Compound	System	Method	Result
gaseous MnCp(CO)2(PF3)⁻	doublet, anion of: dicarbonyl(cyclopentadienyl)(trifluorophosphine)manganese	ωB97X-D3(BJ)	Hirshfeld partial charge on manganese -0.07 e; Cp ligand charge (Hirshfeld) -0.30 e; Hirshfeld charge on each CO ligand -0.21 e; q_Hirshfeld(PF3) -0.21 e; Hirshfeld atomic spin population of manganese 0.93; Hirshfeld spin population on the Cp ligand 0.14
gaseous Mn(OH)(Me-amd)⁻	quintet, anion of: (N,N'-dimethylacetamidinato)(hydroxo)manganese	ωB97X-D3(BJ)	Hirshfeld partial charge on manganese -0.05 e; sum of Hirshfeld atomic charges over the OH ligand -0.42 e; Hirshfeld group charge of the N,N'-dimethylacetamidinate -0.52 e; Hirshfeld atomic spin population of manganese 3.99; Hirshfeld spin on the coordinated OH group 0.03; Hirshfeld spin population on the N,N'-dimethylacetamidinato ligand -0.01